First-principles data

formula	space group	system	functional	remark	result
hexagonal SrCaNi2P2	P-6m2	-	phonons alone in r²SCAN, at 300 K	-	r2SCAN electron mean free path at 300 K 8.0 nm
orthorhombic Ba2ZnAs2	Ibam	-	HSE	-	theoretical band-gap energy 1.21 eV
rhombohedral LiAgGe2Te3	R3m	-	r²SCAN, of the electrons alone, at long wavelengths	-	optical birefringence 1.046; n 5.120
trigonal K3Cl2F5	P-3m1	-	HSE	-	theoretical direct gap E_g^dir 5.22 eV; mass density 2.11 g/cm^3; energy relative to the most stable decomposition products 15 meV atom⁻¹
TiNb2Re	F-43m	-	r²SCAN	-	magnetic moment per atom 0.00 μB/atom
orthorhombic niobium dioxide bromide	Pnma	-	r²SCAN+D4	-	formation energy -2.38 eV per atom
ScInSi2Te6	R3	-	r²SCAN+rVV10	-	magnetic moment per atom 0.00 μB/atom
cubic PaSi3	Pm-3m	compare: mixture	PBEsol against the same mixture	-	PBEsol energy relative to the mixture of competing phases -75 meV atom⁻¹
rhombohedral Li3Cu2In5O10	R-3m	-	r²SCAN with independent particles and HSE06's gap, where absorption reaches 1 per μm	by direct transitions alone, 2.71 eV above the indirect gap	photon energy at α = 1 × 10⁴ cm⁻¹ 4.54 eV
hexagonal Sr2ZnP2	P-6m2	-	GGA-PBE	-	mass density 3.85 g/cm^3; energy relative to the most stable decomposition products 83 meV atom⁻¹; cohesive energy of the solid 3.08 eV per atom; density of states at the Fermi level 0.07 per eV per atom
orthorhombic Ba(SeH)2	P212121	-	HSE	-	theoretical direct gap E_g^dir 4.15 eV
CsLiWO4	F-43m	-	GW (G₀W₀@r²SCAN)	-	theoretical band-gap energy 7.17 eV